Formula & System & Functional & Remark & Result \\
\hline
amorphous Ga-Zn oxide (Ga:Zn = 1:1) & O atom (bonded to 2 Ga and 1 Zn at 1.83 to 1.91 Å), defect-free, quenched sample 8 & r2SCAN & such values missed their lab check; a learned potential made the glass & ¹⁷O NMR quadrupolar coupling parameter C_Q 4.37 MHz; EFG asymmetry parameter η 0.46 \\
indium zinc oxide (amorphous, 1 In per 1 Zn) & O atom (neighbours Zn at 1.93 Å (which has 4 O), Zn at 2.04 Å (4 O), In at 2.20 Å (5 O), In at 2.43 Å (6 O); 2.5 Å from the defect) at an O vacancy holding one H (charge +1; as H on metal; the missing O was bonded to 2 In and 2 Zn; nearest metals Zn at 1.9 Å, In at 2.1 Å, In at 2.2 Å, Zn at 2.3 Å and Zn at 3.0 Å) & LAK on r2SCAN geometries & such values missed their lab check; a learned potential made the glass & ¹⁷O NMR quadrupolar coupling parameter C_Q -2.27 MHz; EFG asymmetry parameter η 0.35 \\
a-In–Ga–Zn–O with cation ratio In:Ga:Zn = 2:1:3 & O atom (bonded to 4 Zn; 2.57 Å from the defect) at interstitial H (charge -1; as a hydroxyl; nearest metals Zn at 2.3 Å, Zn at 2.4 Å, Ga at 2.7 Å, Zn at 2.9 Å and Ga at 3.0 Å) & r2SCAN & such values missed their lab check; a learned potential made the glass; it may ionize in a larger cell; metals trap two of the electrons, and in HSE06 such forms are almost never as stable as charge +1 & ¹⁷O NMR quadrupolar coupling parameter C_Q 3.10 MHz; EFG asymmetry parameter η 0.23 \\
a-In–Ga–Zn–O with cation ratio In:Ga:Zn = 4:1:1 & O atom (bonded to 5 In at 2.19 to 2.46 Å), defect-free, melt-quenched sample 6 & HSE06 on r2SCAN geometries & such values missed their lab check; a learned potential made the glass & ¹⁷O NMR quadrupolar coupling parameter C_Q 1.31 MHz \\
a-In–Ga–Zn–O with cation ratio In:Ga:Zn = 1:1:4 & O atom (bonded to 4 Zn; 3.00 Å from the defect) at an O vacancy with one H 3.4 Å away (charge -1; as H on metal; the missing O was bonded to 1 Ga and 2 Zn; the metals nearest to the vacant site are Zn at 1.6 Å, Zn at 1.7 Å, Zn at 2.1 Å, Zn at 2.2 Å and Zn at 3.3 Å) & LAK on r2SCAN geometries & such values missed their lab check; a learned potential made the glass; it may ionize in a larger cell; metals trap two of the electrons, and in HSE06 such forms are almost never as stable as charge +1; includes a lasting rearrangement of the glass & ¹⁷O NMR quadrupolar coupling parameter C_Q -1.73 MHz \\
a-In–Ga–Zn–O with cation ratio In:Ga:Zn = 3:2:1 & O atom (bonded to 2 In and 1 Ga; 3.28 Å from the defect) at interstitial H (charge -1; as a hydroxyl; nearest metals Ga at 2.5 Å, In at 2.7 Å, In at 2.9 Å, In at 2.9 Å and In at 3.0 Å) & HSE06 on r2SCAN geometries & such values missed their lab check; a learned potential made the glass; it may ionize in a larger cell; metals trap two of the electrons, and in HSE06 such forms are almost never as stable as charge +1; includes a lasting rearrangement of the glass & ¹⁷O NMR quadrupolar coupling parameter C_Q 4.56 MHz \\
glassy Ga$_2$O$_3$ & O atom (bonded to 3 Ga; 3.05 Å from the defect) at an O vacancy with one H 2.1 Å away (charge -1; as H on metal; the missing O was bonded to 3 Ga; the metals nearest to the vacant site are Ga at 1.4 Å, Ga at 1.6 Å, Ga at 2.2 Å, Ga at 3.2 Å and Ga at 3.6 Å) & HSE06 on r2SCAN geometries & such values missed their lab check; a learned potential made the glass; metals trap two of the electrons & ¹⁷O NMR quadrupolar coupling parameter C_Q 5.83 MHz \\
a-In–Ga–Zn–O with cation ratio In:Ga:Zn = 1:2:1 & O atom (bonded to 2 In, 1 Ga and 1 Zn at 2.07 to 2.20 Å), defect-free, melt-quenched sample 8 & r2SCAN & such values missed their lab check; a learned potential made the glass & ¹⁷O NMR quadrupolar coupling parameter C_Q 2.28 MHz; EFG asymmetry parameter η 0.49 \\
amorphous In-Ga-Zn oxide (In:Ga:Zn = 2:1:2) & O atom (bonded to 2 In and 1 Zn at 1.93 to 2.20 Å), defect-free, quenched sample 6 & HSE06 on r2SCAN geometries & such values missed their lab check; a learned potential made the glass & ¹⁷O NMR quadrupolar coupling parameter C_Q 5.95 MHz \\
indium gallium oxide (amorphous, 2 In per 1 Ga) & O atom (bonded to 3 In and 1 Ga at 1.89 to 2.48 Å), defect-free, melt-quenched sample 6 & r2SCAN & such values missed their lab check; a learned potential made the glass & ¹⁷O NMR quadrupolar coupling parameter C_Q -3.35 MHz; EFG asymmetry parameter η 0.53 \\
a-In–Ga–Zn–O with cation ratio In:Ga:Zn = 1:3:2 & O atom (bonded to 1 In, 1 Ga and 1 Zn; 3.41 Å from the defect) at interstitial H (charge +1; as a hydroxyl; nearest metals Ga at 2.5 Å, Ga at 2.5 Å, Ga at 3.3 Å, Zn at 3.4 Å and Ga at 3.5 Å) & HSE06 on r2SCAN geometries & such values missed their lab check; a learned potential made the glass & ¹⁷O NMR quadrupolar coupling parameter C_Q 5.35 MHz \\
InGaZnO$_4$ (amorphous, low density, 5.24 g/cm³) & O atom (bonded to 1 In, 2 Ga and 1 Zn; to 1 In and 2 Ga without the defect; 2.95 Å from the defect) at an O vacancy with one H 4.2 Å away (charge -1; as H on metal; the missing O was bonded to 2 In and 1 Zn; the metals nearest to the vacant site are In at 1.6 Å, In at 1.8 Å, Zn at 2.2 Å, Zn at 2.6 Å and In at 3.4 Å) & HSE06 on r2SCAN geometries & such values missed their lab check; a learned potential made the glass; metals trap two of the electrons, and in HSE06 such forms are almost never as stable as charge +1 & ¹⁷O NMR quadrupolar coupling parameter C_Q -3.49 MHz \\
amorphous In-Zn oxide (In:Zn = 1:2) & O atom (neighbours In at 2.10 Å (which has 5 O), In at 2.16 Å (5 O), In at 2.20 Å (5 O), In at 2.62 Å (6 O); 2.66 Å from the defect) at an O vacancy holding one H (charge +1; as H on metal; the missing O was bonded to 2 In and 2 Zn; nearest metals Zn at 2.0 Å, In at 2.1 Å, Zn at 2.1 Å, In at 2.5 Å and Zn at 2.9 Å) & LAK on r2SCAN geometries & such values missed their lab check; a learned potential made the glass & ¹⁷O NMR quadrupolar coupling parameter C_Q -1.53 MHz; EFG asymmetry parameter η 0.63 \\
indium gallium oxide (amorphous, 1 In per 1 Ga) & O atom (bonded to 1 In and 2 Ga; 3.39 Å from the defect) at an O vacancy holding one H (charge -1; as H on metal; the missing O was bonded to 4 In; nearest metals In at 2.0 Å, In at 2.1 Å, In at 2.3 Å, In at 2.4 Å and In at 3.8 Å) & r2SCAN & such values missed their lab check; a learned potential made the glass; it may ionize in a larger cell; metals trap two of the electrons, and in HSE06 such forms are almost never as stable as charge +1 & ¹⁷O NMR quadrupolar coupling parameter C_Q 5.28 MHz; EFG asymmetry parameter η 0.63 \\
indium zinc oxide (amorphous, 1 In per 5 Zn) & O atom (bonded to 1 In and 3 Zn at 2.02 to 2.23 Å), defect-free, melt-quenched sample 3 & r2SCAN & such values missed their lab check; a learned potential made the glass & ¹⁷O NMR quadrupolar coupling parameter C_Q 2.63 MHz; EFG asymmetry parameter η 0.86 \\
amorphous In-Zn oxide (In:Zn = 2:1) & O atom (bonded to 3 In and 1 Zn; 3.46 Å from the defect) at an O vacancy (charge +2; the missing O was bonded to 4 In; nearest metals In at 2.1 Å, In at 2.3 Å, In at 2.5 Å, In at 2.6 Å and In at 3.3 Å) & r2SCAN & such values missed their lab check; a learned potential made the glass & ¹⁷O NMR quadrupolar coupling parameter C_Q 2.40 MHz; EFG asymmetry parameter η 0.67 \\
a-In–Ga–Zn–O with cation ratio In:Ga:Zn = 1:3:6 & O atom (bonded to 1 In, 1 Ga and 2 Zn; 3.53 Å from the defect) at an O vacancy (charge 0; the missing O was bonded to 1 Ga and 3 Zn; nearest metals Zn at 1.7 Å, Zn at 1.7 Å, Zn at 1.9 Å, Ga at 2.1 Å and Ga at 3.3 Å) & HSE06 on r2SCAN geometries & such values missed their lab check; a learned potential made the glass & ¹⁷O NMR quadrupolar coupling parameter C_Q 3.61 MHz \\
gallium zinc oxide (amorphous, 2 Ga per 1 Zn) & O atom (bonded to 3 Ga at 1.86 to 1.90 Å), defect-free, melt-quenched sample 7 & r2SCAN & such values missed their lab check; a learned potential made the glass & ¹⁷O NMR quadrupolar coupling parameter C_Q 5.66 MHz; EFG asymmetry parameter η 0.15 \\
a-In–Ga–Zn–O with cation ratio In:Ga:Zn = 10:1:1 & O atom (bonded to 3 In; 3.36 Å from the defect) at an O vacancy with one H 3.6 Å away (charge -1; as H on metal; the missing O was bonded to 3 In and 1 Zn; the metals nearest to the vacant site are In at 1.7 Å, In at 2.0 Å, In at 2.3 Å, In at 3.5 Å and In at 3.9 Å) & LAK on r2SCAN geometries & such values missed their lab check; a learned potential made the glass; it may ionize in a larger cell; metals trap two of the electrons, and in HSE06 such forms are almost never as stable as charge +1 & ¹⁷O NMR quadrupolar coupling parameter C_Q 5.52 MHz \\
a-In–Ga–Zn–O with cation ratio In:Ga:Zn = 3:1:1 & O atom (of a hydroxyl; neighbours Zn at 2.09 Å (which has 4 O), In at 2.19 Å (6 O), In at 2.36 Å (6 O); H at 0.987 Å; 0.99 Å from the defect) at interstitial H (charge -1; as a hydroxyl; nearest metals Zn at 2.5 Å, Ga at 2.7 Å, In at 2.7 Å, Zn at 2.7 Å and In at 2.9 Å) & LAK on r2SCAN geometries & such values missed their lab check; a learned potential made the glass; it may ionize in a larger cell; metals trap two of the electrons, and in HSE06 such forms are almost never as stable as charge +1 & ¹⁷O NMR quadrupolar coupling parameter C_Q -6.20 MHz; EFG asymmetry parameter η 0.56 \\
a-In–Ga–Zn–O with cation ratio In:Ga:Zn = 3:1:2 & O atom (of a hydroxyl; neighbours Ga at 1.90 Å (which has 4 O), Zn at 2.20 Å (4 O), In at 2.34 Å (6 O); H at 0.979 Å; 0.98 Å from the defect) at two interstitial H from a split H2 (charge 0; as one H on metal and a hydroxyl; the metals nearest to either H are Zn at 1.6 Å, Zn at 1.9 Å, Ga at 2.3 Å, Zn at 2.5 Å and In at 2.7 Å) & r2SCAN & such values missed their lab check; a learned potential made the glass; includes a lasting rearrangement of the glass & ¹⁷O NMR quadrupolar coupling parameter C_Q -5.77 MHz; EFG asymmetry parameter η 0.33 \\
a-In–Ga–Zn–O with cation ratio In:Ga:Zn = 2:3:1 & O atom (bonded to 1 Ga and 2 Zn at 1.83 to 1.89 Å), defect-free, melt-quenched sample 6 & HSE06 on r2SCAN geometries & such values missed their lab check; a learned potential made the glass & ¹⁷O NMR quadrupolar coupling parameter C_Q 4.83 MHz \\
a-In–Ga–Zn–O with cation ratio In:Ga:Zn = 1:4:1 & O atom (bonded to 1 In and 2 Ga; 3.75 Å from the defect) at interstitial H (charge -1; as H on metal; nearest metals Zn at 1.7 Å, Zn at 1.7 Å, Ga at 2.6 Å, Ga at 3.1 Å and In at 3.3 Å) & LAK on r2SCAN geometries & such values missed their lab check; a learned potential made the glass; usually not the lowest form at this charge & ¹⁷O NMR quadrupolar coupling parameter C_Q 4.81 MHz \\
a-In–Ga–Zn–O with cation ratio In:Ga:Zn = 5:1:6 & O atom (bonded to 1 In and 3 Zn; 3.07 Å from the defect) (the lower in coupling of 2 such) at an O vacancy (charge 0; the missing O was bonded to 4 Zn; nearest metals Zn at 1.5 Å, Zn at 1.6 Å, Zn at 1.7 Å, Zn at 2.9 Å and Zn at 3.2 Å) & LAK on r2SCAN geometries & such values missed their lab check; a learned potential made the glass & ¹⁷O NMR quadrupolar coupling parameter C_Q -2.39 MHz \\
indium gallium oxide (amorphous, 1 In per 5 Ga) & O atom (bonded to 4 Ga; to 3 Ga without the defect; 3.89 Å from the defect) at interstitial H (charge +1; as a hydroxyl; nearest metals Ga at 2.4 Å, Ga at 2.5 Å, Ga at 2.9 Å, In at 3.0 Å and Ga at 3.1 Å) & r2SCAN & such values missed their lab check; a learned potential made the glass; includes a lasting rearrangement of the glass & ¹⁷O NMR quadrupolar coupling parameter C_Q 2.93 MHz; EFG asymmetry parameter η 0.33 \\
amorphous Ga-Zn oxide (Ga:Zn = 1:2) & O atom (bonded to 4 Zn at 1.91 to 2.01 Å), defect-free, quenched sample 4 & HSE06 on r2SCAN geometries & such values missed their lab check; a learned potential made the glass; the sign means little, as η is near 1 & ¹⁷O NMR quadrupolar coupling parameter C_Q -1.77 MHz \\
indium zinc oxide (amorphous, 5 In per 1 Zn) & O atom (bonded to 3 In and 1 Zn; 2.43 Å from the defect) at an O vacancy holding two H (charge +2; as one H on metal and a hydroxyl; the missing O was bonded to 3 In; nearest metals In at 2.0 Å, In at 2.3 Å, In at 2.7 Å, Zn at 2.8 Å and In at 3.5 Å) & LAK on r2SCAN geometries & such values missed their lab check; a learned potential made the glass & ¹⁷O NMR quadrupolar coupling parameter C_Q 2.52 MHz \\
indium gallium oxide (amorphous, 1 In per 2 Ga) & O atom (bonded to 1 In and 2 Ga; 2.60 Å from the defect) at an O vacancy holding one H (charge -1; as H on metal; the missing O was bonded to 3 Ga; nearest metals Ga at 2.0 Å, Ga at 2.0 Å, Ga at 2.6 Å, In at 3.2 Å and Ga at 3.3 Å) & r2SCAN & such values missed their lab check; a learned potential made the glass; metals trap two of the electrons, and in HSE06 such forms are almost never as stable as charge +1 & ¹⁷O NMR quadrupolar coupling parameter C_Q 5.02 MHz; EFG asymmetry parameter η 0.36 \\
indium gallium oxide (amorphous, 3 In per 1 Ga) & O atom (bonded to 3 In; 3.71 Å from the defect) at interstitial H (charge -1; as H on metal; nearest metals In at 1.8 Å, Ga at 2.1 Å, In at 2.7 Å, In at 2.9 Å and In at 3.3 Å) & HSE06 on r2SCAN geometries & such values missed their lab check; a learned potential made the glass; usually not the lowest form at this charge & ¹⁷O NMR quadrupolar coupling parameter C_Q 4.75 MHz \\
gallium zinc oxide (amorphous, 5 Ga per 1 Zn) & O atom (bonded to 3 Ga at 1.84 to 2.02 Å), defect-free, melt-quenched sample 4 & r2SCAN & such values missed their lab check; a learned potential made the glass & ¹⁷O NMR quadrupolar coupling parameter C_Q -4.80 MHz; EFG asymmetry parameter η 0.77 \\
amorphous In-Ga-Zn oxide (In:Ga:Zn = 2:1:1) & O atom (bonded to 1 In, 1 Ga and 2 Zn; 3.04 Å from the defect) at an O vacancy holding one H (charge -1; as H on metal; the missing O was bonded to 3 In and 1 Zn; nearest metals In at 1.8 Å, In at 2.1 Å, Zn at 2.2 Å, In at 2.3 Å and Ga at 3.2 Å) & r2SCAN & such values missed their lab check; a learned potential made the glass; it may ionize in a larger cell; metals trap two of the electrons, and in HSE06 such forms are almost never as stable as charge +1 & ¹⁷O NMR quadrupolar coupling parameter C_Q 3.94 MHz; EFG asymmetry parameter η 0.35 \\
gallium zinc oxide (amorphous, 1 Ga per 5 Zn) & O atom (bonded to 1 Ga and 3 Zn; to 1 Ga and 2 Zn without the defect; 3.69 Å from the defect) at an O vacancy (charge 0; the missing O was bonded to 1 Ga and 3 Zn; nearest metals Ga at 1.4 Å, Zn at 1.7 Å, Zn at 2.0 Å, Zn at 2.3 Å and Zn at 3.4 Å) & HSE06 on r2SCAN geometries & such values missed their lab check; a learned potential made the glass & ¹⁷O NMR quadrupolar coupling parameter C_Q -1.18 MHz \\